DFT results

- α-cristobalite SiO2(101) with single silanols (one OH per surface Si) at 4.9 per nm², reaction Hf-O-H* + GaMe3 → Hf-O-GaMe2* + CH4 (next cycle's ligand exchange; following O-H* + HfCl4 → O-HfCl3* + HCl and then O-HfCl3* + H2O → O-HfCl2(OH)* + HCl and then O-HfCl2(OH)* + H2O → O-HfCl(OH)2* + HCl and then O-HfCl(OH)2* + H2O → O-Hf(OH)3* + HCl; the grafted Hf is bonded to one O and one OH of the surface), 1.63 nm² cell: ωB97M-V//r²SCAN+rVV10 (remark: r2SCAN+rVV10 missed its lab check on barriers) activation energy with respect to the adsorbed reactant 0.95 eV, ΔE‡ measured from the infinitely separated reactants 0.08 eV, reverse barrier height with respect to the products in their adsorbed state 1.57 eV, overall barrier height, largest energy difference between any state and a later, higher one, counting desorption 0.95 eV
- otherwise passivated Si(001)-(2×1):Cl surface, reaction SnH4(g) → SnH3* + H* (dissociative adsorption) at the two atoms of one dimer (bare Si and bare Si), 2.36 nm² cell: rev-vdW-DF2//r²SCAN+rVV10 (remark: r2SCAN+rVV10 missed its lab check on barriers) ΔE‡ relative to the adsorbed reactants 0.02 eV, energy of the activated complex with the isolated reactants taken as zero -0.83 eV, reverse activation barrier Ea,r 1.69 eV
- non-crystalline Si3N4 with 4.3 surface NH2 and 4.3 surface NH per square nanometer, reaction C2H3O2* + H2 → AcOH + H* at a full inhibitor layer of acetic acid (bound by AcOH + NH2* → C2H3O2* + NH3; 4.3 per nm²), 1.16 nm² cell: optB88-vdW//r²SCAN+rVV10 (remark: r2SCAN+rVV10 missed its lab check on layers' densities and losses; its edge-sharing tetrahedra may be unusually reactive; one patch of a glass that a learned potential made; the slab has a lower form) energy barrier with respect to the adsorbed state 2.05 eV, transition-state level, with the zero of energy at the separated reactants 1.92 eV, E(adsorbed products) − E(separated reactants) 0.34 eV, overall reaction energy, separated reactants to separated products 1.14 eV, E_des of the gaseous product 0.80 eV
- otherwise H-covered Si/Ge(001)-(2×1) with 1 ML Si, reaction Cl* + H* → HCl(g) (recombinative desorption; both atoms leave one Si atom) with both atoms from the first of two neighbouring top atoms that aren't dimerised (SiH-Cl and SiH-H), 2.56 nm² cell: rev-vdW-DF2//r²SCAN+rVV10 (remark: r2SCAN+rVV10 missed its lab check on barriers) energy barrier 2.45 eV, reverse barrier height with respect to the products in their adsorbed state 0.46 eV